{"compound": "Ag2 Cd1 S2 Se2 Si1", "space_group": "C2, monoclinic", "method": "r2SCAN meta-GGA", "Ag a-axis RMS displacement at 298 K [Å]": 0.183, "r.m.s. amplitude of vibration of silver parallel to the b axis at 298 K [Å]": 0.228, "root mean square atomic displacement (Ag, ∥ c, 298 K) [Å]": 0.215, "Cd a-axis RMS displacement at 298 K [Å]": 0.161, "r.m.s. amplitude of vibration of cadmium parallel to the b axis at 298 K [Å]": 0.141, "root mean square atomic displacement (Cd, ∥ c, 298 K) [Å]": 0.141}